Simulation summary

porous organosilicate glass (SiCOH) with two methyl groups to three Si (modelled as Si27C18O45H54), reaction Si-CH3 + H2 → Si-H + CH4 of one molecule with one Si-CH3 bond, at one 1.84 Å bond picked for a low transition state, with the attacked Si bonded to 3 O and 1 C, and the leaving C to 3 H and 1 Si at angles of 109°, 111° and 112° to the bond
functional: transition-state theory on r²SCAN+rVV10
remark: not checked against measurements; the glass is a bond-switching model; other bonds change too; may be several orders of magnitude too high; no tunnelling or back reaction
log10 of the rate constant in s⁻¹ (once the molecule is beside the bond, 25 °C): -41.1
log10 of the rate per bond in s⁻¹ (in equilibrium with the gas at 1 bar, 25 °C): -43.7

BPSG with an atomic ratio B:P:Si = 3:2:14 (modeled as Si28B6P4O75), reaction Si-O + NH3 → Si-NH2 + H-O of one molecule with one Si-O bond, at one 1.64 Å bond picked as typical, with the attacked Si bonded to 4 O, and the leaving O to 2 Si at an angle of 128° to the bond
functional: transition-state theory on r²SCAN+rVV10
remark: not checked against measurements; the glass is a bond-switching model; other bonds change too; may be several orders of magnitude too high; includes the molecule's move from another atom, where it may react more easily; rough, as the saddle's unstable mode wasn't resolved; no tunnelling or back reaction
log10 of the rate constant in s⁻¹ (once the molecule is beside the bond, 25 °C): -29.9